Q: What does r2SCAN give for FeGa2Se4 (No. 82)?
A: The incompressibility is 41 GPa.

Q: What does r2SCAN give for Mn3CuAl4 (Pmmm)?
A: The incompressibility is 100 GPa.

Q: What does r2SCAN give for Ti3Cu4Al2 (No. 193)?
A: The incompressibility is 134 GPa.

Task: estimate the r²SCAN+rVV10 result for TlPd2Se3 (No. 164).
Answer: incompressibility 38 GPa